Calculated properties

Pb3CrO6 [Cmc21, no. 36] | PBEsol | largest longitudinal piezoelectric stress coefficient: 0.36 C/m² | largest longitudinal piezoelectric strain coefficient: 13.0 pC/N | largest longitudinal piezoelectric voltage coefficient: 71.4 mV m/N | largest piezoelectric shear coefficient: 33.6 pC/N | hydrostatic piezoelectric coefficient: 0.394 pC/N | largest coupling of a longitudinal thickness vibration: 1.1 %
ScGaO3 [Pna21] | r²SCAN+rVV10 | largest longitudinal piezoelectric stress coefficient: 0.26 C/m² | largest longitudinal piezoelectric strain coefficient: 2.87 pC/N | largest longitudinal piezoelectric voltage coefficient: 23.3 mV m/N | largest piezoelectric shear coefficient: 3.7 pC/N | hydrostatic piezoelectric coefficient: 0.6 pC/N | largest coupling of a longitudinal thickness vibration: 0.2 %
CrZrSbO6 [P42nm] | r²SCAN+U | largest longitudinal piezoelectric stress coefficient: 0.43 C/m² | largest longitudinal piezoelectric strain coefficient: 1.9 pC/N | largest piezoelectric shear coefficient: 4.2 pC/N | hydrostatic piezoelectric coefficient: 1.1 pC/N | least principal strain coefficient in a field along the polar axis: -1.2 pC/N | largest transverse coefficient e31,f of a clamped film: 0.57 C/m²
MgFeVMo3O14 [P1, no. 1] | r²SCAN+U | largest longitudinal piezoelectric stress coefficient: 1.07 C/m² | largest longitudinal piezoelectric strain coefficient: 22.7 pC/N | largest piezoelectric shear coefficient: 31.4 pC/N | hydrostatic piezoelectric coefficient: 25.9 pC/N | largest transverse coefficient e31,f of a clamped film: 0.87 C/m²
Mg2Cd3Se5 [Cmc21] | r²SCAN | largest longitudinal piezoelectric stress coefficient: 0.31 C/m² | largest longitudinal piezoelectric strain coefficient: 7.2 pC/N | largest longitudinal piezoelectric voltage coefficient: 89.2 mV m/N | largest piezoelectric shear coefficient: 10.9 pC/N | hydrostatic piezoelectric coefficient: 0.3 pC/N | largest coupling of a longitudinal thickness vibration: 1.5 %